Calculated properties

amorphous InGaZnO<sub>4</sub> cooled from the melt at 270 K/ps, O atom (of those within 4 Å) whose 1s level changes most at an O vacancy holding one H (charge -1; with two electrons trapped on metals); HSE06 ΔSCF on r2SCAN geometries (remark: not checked against measurements; a learned potential made the glass; most sites may ionize in a larger cell; some sites aren't minima in HSE06; most sites include a lasting rearrangement of the glass; most sites are probably less stable than at charge +1); 1-standard-deviation spread of the O 1s XPS chemical shift over 22 sites 0.61 eV
Ga<sub>2</sub>O<sub>3</sub> in the amorphous state, hydroxyl's O at an O vacancy holding two H (charge +2); LAK ΔSCF on r2SCAN geometries (remark: a learned potential made the glass); 1-standard-deviation spread of the O 1s XPS chemical shift over 4 sites 0.25 eV
a-InGaZnO (In:Ga:Zn = 1:3:2), O atom (of those within 4 Å) whose 1s level changes most at an O vacancy holding one H (charge -1; with two electrons trapped on metals); HSE06 ΔSCF on r2SCAN geometries (remark: not checked against measurements; a learned potential made the glass; some sites may ionize in a larger cell; some sites aren't minima in HSE06; some sites include a lasting rearrangement of the glass; most sites are probably less stable than at charge +1); 1-standard-deviation spread of the O 1s XPS chemical shift over 17 sites 0.48 eV
amorphous Ga-Zn-O with Ga:Zn = 1:1, hydroxyl's O at interstitial H (charge +1); HSE06 ΔSCF on r2SCAN geometries (remark: a learned potential made the glass; some sites include a lasting rearrangement of the glass); 1-standard-deviation spread of the O 1s XPS chemical shift over 7 sites 0.43 eV
amorphous In-Ga-Zn oxide (In:Ga:Zn = 1:2:1), hydroxyl's O at interstitial H (charge -1; with two electrons trapped on metals); r2SCAN ΔSCF (remark: a learned potential made the glass; some sites may ionize in a larger cell; most sites include a lasting rearrangement of the glass; most sites are probably less stable than at charge +1); 1-standard-deviation spread of the O 1s XPS chemical shift over 16 sites 0.56 eV
amorphous In-Ga-O with In:Ga = 1:1, hydroxyl's O at interstitial H (charge -1; with two electrons trapped on metals); LAK ΔSCF on r2SCAN geometries (remark: a learned potential made the glass; some sites may ionize in a larger cell; some sites aren't minima in HSE06; most sites include a lasting rearrangement of the glass; most sites are probably less stable than at charge +1); 1-standard-deviation spread of the O 1s XPS chemical shift over 16 sites 0.55 eV